We ran r2SCAN+rVV10 on adsorbed NO on θ-phase TaN(0001) with every next-layer N site taken by NH (adsorbed as the whole molecule, 1.12 per square nanometre) (remark: an idealized termination; a bond of the surface opens) and found that its d(N_ads–N_surf), shortest is 1.33 angstrom, its d_min(H···O) for N-H···O hydrogen bonds donated by the surface is 1.65 angstrom and its largest-magnitude change in N-O bond length on adsorption (signed) is 0.107 angstrom.